First-principles data

With r2SCAN+rVV10 with HSE06 band edges, we obtain for cubic VN(100)/cubic BaZrO₃(100), fit 4 (remark: this method failed a lab check: a barrier's change between two metals on one substrate) an Ec − EF at the interface of 1.54 eV and an EF − Ev at the interface of 3.14 eV.
With r2SCAN+rVV10 with HSE06 band edges, we obtain for tetragonal RuO₂(100)/monoclinic YTaO₄(001), fit 2 (remark: this method failed a lab check: a barrier's change between two metals on one substrate) an Ec − EF at the interface of 3.08 eV and an EF − Ev at the interface of 2.56 eV.
Calculations on tetragonal Zr₂Si(001)/tetragonal AgGaTe₂(101) with r2SCAN+rVV10 with HSE06 band edges (remark: this method failed a lab check: a barrier's change between two metals on one substrate) yield an Ec − EF at the interface of 0.788 eV and an EF − Ev at the interface of 0.270 eV.
Calculations on Rh on In2AsP(110) with r2SCAN with HSE06 band edges (remark: this method failed a lab check: a barrier's change between two contacts on one III–V crystal; this method failed a lab check: a barrier's change between two nitrides or other such compounds on Si or Ge) yield an Ec − EF at the interface of 0.0406 eV and an EF − Ev at the interface of 0.710 eV.
With r2SCAN+rVV10 with HSE06 band edges, we obtain for the Fe(110)–SrMoO₄(112) interface an Ec − EF at the interface of 0.711 eV.
Calculations on cubic Al(111)/hexagonal Li₃P(10-10), fit 3 with r2SCAN+rVV10 with HSE06 band edges (remark: this method failed a lab check: a barrier's change between two metals on one substrate) yield an Ec − EF at the interface of -0.154 eV and an EF − Ev at the interface of 1.44 eV.
With r2SCAN+rVV10 with HSE06 band edges, we obtain for tetragonal FePd(100)/cubic ZnS(110) (remark: this method failed a lab check: a barrier's change between two metals on one substrate) an Ec − EF at the interface of 1.30 eV and an EF − Ev at the interface of 2.10 eV.
With r2SCAN+rVV10 with HSE06 band edges, we obtain for trigonal Ni₂In₃(0001)/cubic ZnS(110) (remark: this method failed a lab check: a barrier's change between two metals on one substrate) an Ec − EF at the interface of 1.64 eV and an EF − Ev at the interface of 1.77 eV.
Calculations on TiN(001) on CaWO4(001) (scheelite structure) with r2SCAN+rVV10 with HSE06 band edges yield an Ec − EF at the interface of 0.644 eV.
With r2SCAN+rVV10 with HSE06 band edges, we obtain for cubic TiN(100)/tetragonal SnO₂(110) (remark: this method failed a lab check: a barrier's change between two metals on one substrate) an Ec − EF at the interface of -0.658 eV and an EF − Ev at the interface of 3.51 eV.
Calculations on Fe(110) on Ga2O3(010) (β-gallia structure) with r2SCAN+rVV10 with HSE06 band edges yield an Ec − EF at the interface of 0.895 eV.
Calculations on Pmmn Cu3Sn(100) on Fm-3m K2Se(111) with r2SCAN+rVV10 with HSE06 band edges (remark: this method failed a lab check: a barrier's change between two metals on one substrate) yield an Ec − EF at the interface of 1.41 eV and an EF − Ev at the interface of 1.55 eV.
Calculations on Zr on Ge(110) with r2SCAN with HSE06 band edges yield an Ec − EF at the interface of 0.622 eV and an EF − Ev at the interface of 0.0303 eV.
With r2SCAN+rVV10 with HSE06 band edges, we obtain for cubic TiN(100)/SiO₂(001) (P4₃2₁2) (remark: this method failed a lab check: a barrier's change between two metals on one substrate) an Ec − EF at the interface of 2.23 eV and an EF − Ev at the interface of 5.36 eV.
Calculations on orthorhombic CrB(010)/orthorhombic GeS(100) with r2SCAN+rVV10 with HSE06 band edges (remark: this method failed a lab check: a barrier's change between two metals on one substrate) yield an Ec − EF at the interface of 0.178 eV and an EF − Ev at the interface of 1.51 eV.
With r2SCAN+rVV10 with HSE06 band edges, we obtain for the Hf(0001)–LaScO₃(001) interface an Ec − EF at the interface of 1.46 eV.